Calculated properties

Sr5Ca3Ru2N8 (space group P1); MS0 (remark: doubtful: it includes the strain energy of another functional's geometry); ΔE_mix vs. P-1 Ca4RuN4 and P-1 Sr4RuN4: 4.616 meV atom⁻¹